Calculated properties

## ordered Mg<sub>0.5</sub>Cd<sub>0.5</sub>S(11-20) slab [P3m1, no. 156], thickness t = 4.1 Å
r2SCAN results
surface energy γ: 0.5 J m⁻²

## ordered Cd<sub>0.5</sub>Hg<sub>0.5</sub>Se(11-20) slab [P3m1, no. 156], thickness t = 8.8 Å
r2SCAN results
remark: doubtful: it includes the strain energy of another functional's geometry
surface energy γ: 0.2 J m⁻²

## NiFeB(1 1 0) slab [Fmmm, no. 69], thickness t = 7.1 Å
PET-OMat-S (machine-learned potential) results
surface energy γ: 2.3 J m⁻²

## ordered NiSi<sub>0.5</sub>Ge<sub>0.5</sub>(0 1 0) slab [Pmc2<sub>1</sub>, no. 26], thickness t = 11.3 Å
PBE results
surface energy γ: 1.9 J m⁻²

## Ru<sub>2</sub>Si(1 0 0) slab [Pnma, no. 62], thickness t = 5.2 Å
MACE-MPA-0 (machine-learned potential) results
surface energy γ: 2.3 J m⁻²

## Hg<sub>2</sub>P<sub>3</sub>Cl(0 0 1) slab [C2/c, no. 15], thickness t = 15.0 Å
PBEsol results
surface energy γ: 0.8 J m⁻²

## In3AsSb2 [Imm2], (010) surface, 6.8 Å film
r2SCAN results
surface energy γ: 0.5 J m⁻²

## CuBa(10-10) slab [P6<sub>3</sub>/mmc, no. 194], thickness t = 7.8 Å
PBE results
surface energy γ: 0.6 J m⁻²